Simulation summary

compound  symmetry  case  theory  remark  result
O₂* → 2 O* on O-precovered Rh(111) (9.9 O/nm²)  -  lateral cell area: 1.01 nm²  harmonic transition-state theory on r2SCAN+rVV10//rev-vdW-DF2  the same calculation in rev-vdW-DF2 missed its lab check on clean surfaces' barriers; the layer rearranges into a higher form than its reference, and a lower one may exist; the search may have missed a lower arrangement of the layer; the slab's lower magnetic state isn't used  log10 of the forward rate constant in s⁻¹ (200 °C) 6.4; log10 of the forward rate constant in s⁻¹ (300 °C) 7.5; log10 of the forward rate constant in s⁻¹ (400 °C) 8.3; log10 of the backward rate constant in s⁻¹ (300 °C, per site at unit coverages) -6.3
diamond (carbon)  -  Br(C) center, charge state +1, free-carrier scattering neglected  HSE06 (partly with r2SCAN force constants) + T-matrix and Boltzmann transport  the same calculation in r2SCAN missed its lab check on dopants that give free carriers; from a small supercell, whose images affect the defect strongly; the force constants are rough  threshold defect concentration (lowering the lattice thermal conductivity at 300 K by 10%) 7.9e+17 cm⁻³; threshold defect concentration (lowering the lattice thermal conductivity at 300 K by 50%) 1.2e+19 cm⁻³
IGZO  P2/m  (N(O)–Va(O)) defect complex, Ga and Zn ordered in rows, charge 0, spin 1/2, on the O site with 2 Ga and 2 Zn at a mean 1.99 Å and the O site with 2 Ga and 2 Zn at a mean 2.03 Å, about C1 symmetry, nucleus: O with 1 Ga at 1.93 Å and 3 In at 2.22 to 2.23 Å, 1.93 Å from the atom with the most spin  DFT-HSE06  this charge is never the stable one  principal ¹⁷O hyperfine value (smallest in size) -65.7 MHz; principal ¹⁷O hyperfine value (middle in size) -66.0 MHz; principal ¹⁷O hyperfine value (largest in size) -93.0 MHz; core-polarization part of the isotropic ¹⁷O hyperfine coupling 6.34 MHz
a-InGaZnO (In:Ga:Zn = 2:1:2)  -  O atom (neighbours Zn at 1.97 Å (which has 4 O), In at 2.13 Å (6 O), Zn at 2.13 Å (4 O), In at 2.15 Å (5 O); 2.89 Å from the defect) at an O vacancy (charge +2; the missing O was bonded to 2 Ga and 1 Zn; nearest metals Zn at 2.1 Å, Ga at 2.3 Å, Ga at 2.8 Å, Zn at 3.1 Å and In at 3.1 Å), spectral broadening 1 eV, measured ZnO peak used as the energy calibration standard  r2SCAN with half a core hole  such values missed their lab check; a learned potential made the glass  onset of the O K-edge absorption (where the cross-section reaches 0.25 Mb) 531.57 eV; centroid of the O K-edge absorption (over 528 to 548 eV) 538.67 eV; peak energy of the O K-edge absorption (1st of 2 peaks) 534.0 eV; peak energy of the O K-edge absorption (2nd of 2 peaks) 538.1 eV